O interstitial in an amorphous In-Zn mixed oxide (In:Zn = 1:1 by moles of metal), at a site where it rests at charge 0 as a peroxide ion, with O bonded to Zn at 2.16 Å, In at 2.18 Å, In at 2.30 Å, and O bonded to Zn at 2.16 Å, In at 2.16 Å, In at 2.39 Å by HSE06 (relaxed in HSE06) (remark: a learned potential made the glass; not checked against measurements, and a related check on crystals missed; the RPA puts such levels lower in energy; one site in one model) -> trap depth E$_c$ − E$_t$ (0/−2) 0.72 eV
reaction MoHCp(CO)2* → MoH(CO)2* + (Cp)* on Mo(110) by r2SCAN+rVV10//rev-vdW-DF2 (remark: this method puts whole depositions too far uphill) -> reaction energy E$_{rxn}$, non-interacting separate adsorbates 0.16 eV
gas-phase dissociation WOCl4(AsH3)⁺ (in loosely held pieces) → WOCl4 + AsH3⁺ by ωB97M-V//ωB97X-D3(BJ) (remark: not checked against measurements; DFT may falsely share the charge between the ion's pieces) -> fragmentation energy at 0 K 0.80 eV
beta-Si3N4 [P63/m], Li on Si's site by DD-RSH-CAM -> FWHM at 300 K of the luminescence from electron capture by a centre of charge -2 0.76 eV
AlN, phosphorus substitutional on nitrogen (PN), net charge: +1, unpaired electrons: 1 by HSE06 (partly with r2SCAN force constants) + T-matrix (remark: not checked against measurements; the defect's scattering is probably a little low; a weak resonance can come from the cell's size; leaves out scattering by the defect's spin or reorientation) -> frequency of resonant phonon scattering 4.1 THz
LaIrGe$_3$ [I4mm], r2SCAN-optimized geometry by HSE06 + Boltzmann transport with a constant mean free path (remark: not checked against measurements) -> three-axis-averaged transverse orbital Δρ/ρ(0) at Bℓ = 100 T nm (ℓ the mean free path) 0.77 %, three-axis-averaged transverse orbital Δρ/ρ(0) at Bℓ = 1000 T nm (ℓ the mean free path) 29 %, orbital LMR at B × MFP = 100 T nm (mean of three axes) 0.33 %, orbital LMR at B × MFP = 1000 T nm (mean of three axes) 11 %
Σ29 (423)[11-2] symmetric tilt grain boundary in fluorite CoSi2 by RPBE (remark: not checked against measurements; may include another fault beside the boundary; a lower structure may exist) -> separation energy 2.19 J m⁻²
GaN (space group P63mc) with 1.39% Se occupancy of the N sites (6.1×10²⁰ Se atoms per cm³), neutral dopants arranged periodically, fixed undoped r2SCAN cell, without spin-orbit interaction by TASK on r2SCAN geometries (remark: the same calculation in HSE06 missed its lab check) -> m*$_{opt}$ ∥ c (undoped host, rigid bands, same n) 0.333 m0, optical effective mass normal to c of the undoped host at the same electron density in the rigid-band approximation 0.379 m0